ScCu2O4 in I41/a, neutral Cu vacancy, 28-atom cell by HSE06 → near-Fermi-level density of states (DOS, window half-width ≈ 0.4 eV) 0.007 states/eV per atom, total magnetization of the cell 1 μ_B, largest local magnetic moment (spin contribution) 0.670 μ_B
cubic MnNi3S4 in P-43m, Cr_Mn center, 1 of 4 replaced by r2SCAN+rVV10 → near-Fermi-level density of states (DOS, window half-width ≈ 0.4 eV) 0.664 states/eV per atom
trigonal MoNb2S8Sn in P3m1, Sb_Nb center (site 2 of 2), 1 of 6 replaced by rVV10 → near-Fermi-level density of states (DOS, window half-width ≈ 0.4 eV) 0.366 states/eV per atom, spin polarisation of the electronic states near the Fermi level -1.35 %, largest local magnetic moment (spin contribution) 0.124 μ_B
hexagonal AgAl3CuSc in P63/mmc by OFR2 → near-Fermi-level density of states (DOS, window half-width ≈ 0.4 eV) 0.310 states/eV per atom
rhombohedral AsLa2Sb in R-3m by HSE06 → near-Fermi-level density of states (DOS, window half-width ≈ 0.4 eV) 0.086 states/eV per atom
A15 PdV3 in Pm-3n, Ga_Pd center, 12.5% Ga doping by r2SCAN+SOC → near-Fermi-level density of states (DOS, window half-width ≈ 0.4 eV) 1.135 states/eV per atom
tetragonal Al6Ga2Sr in P4/mmm, neutral V_Ga center, cell size N_atoms = 36 by rMS-RPBEl (remark: doubtful) → near-Fermi-level density of states (DOS, window half-width ≈ 0.4 eV) 0.394 states/eV per atom
orthorhombic Al2Au6GaSr3Zn3 in F222 by GGA-PBEsol → near-Fermi-level density of states (DOS, window half-width ≈ 0.4 eV) 0.463 states/eV per atom, formation energy referenced to the I-4m2 phases of SrAu2ZnGa and SrAu2ZnAl -0.913 meV atom⁻¹
tetragonal Ag2Mo5 in I4/mmm, Cu_Ag center, 1 of 10 replaced by r²SCAN → near-Fermi-level density of states (DOS, window half-width ≈ 0.4 eV) 0.705 states/eV per atom
hexagonal Cu3Sn in P63/mmc, Al_Cu center, 1 of 18 replaced by r2SCAN+SOC → near-Fermi-level density of states (DOS, window half-width ≈ 0.4 eV) 0.232 states/eV per atom
Nb3Te in Pm-3n by GGA-PBEsol → near-Fermi-level density of states (DOS, window half-width ≈ 0.4 eV) 0.522 states/eV per atom
ZrScPd16 in C2/m by GGA-PBEsol → near-Fermi-level density of states (DOS, window half-width ≈ 0.4 eV) 0.948 states/eV per atom, formation energy referenced to the I4/mmm phases of ScPd8 and ZrPd8 -0.078 meV atom⁻¹
hexagonal Ir3LaPt2 in P6/mmm by r2SCAN+rVV10+SOC → near-Fermi-level density of states (DOS, window half-width ≈ 0.4 eV) 0.805 states/eV per atom
tetragonal Cu4Ge4Ta5 in I4/m by r2SCAN+SOC → near-Fermi-level density of states (DOS, window half-width ≈ 0.4 eV) 0.270 states/eV per atom
hexagonal N4Nb3Zr in P-6m2, neutral V_N center (next to 6 Nb), cell size N_atoms = 32 by GGA-PBEsol → near-Fermi-level density of states (DOS, window half-width ≈ 0.4 eV) 0.367 states/eV per atom
cubic NiPt7 in Fm-3m by LDA+U (remark: doubtful: the cells may be in different spin or electronic states, so their differences needn't come from the stated change) → near-Fermi-level density of states (DOS, window half-width ≈ 0.4 eV) 1.287 states/eV per atom, spin polarisation of the electronic states near the Fermi level -24.55 %, largest local magnetic moment (spin contribution) 1.077 μ_B